DFT results

Within r²SCAN, Zn₄Pd₃NiAs₄ (#215) (remark: doubtful) is found to have a mixing energy relative to NiZnAs and PdZnAs in the F4̄3m structure of -8.243 meV atom⁻¹.
Within DFT-LDA, Zn₂PdNiAs₂ (#115) (remark: doubtful: the cell and its end members may not have kept one structure) is found to have a mixing energy relative to NiZnAs and PdZnAs in the F4̄3m structure of -4.416 meV atom⁻¹.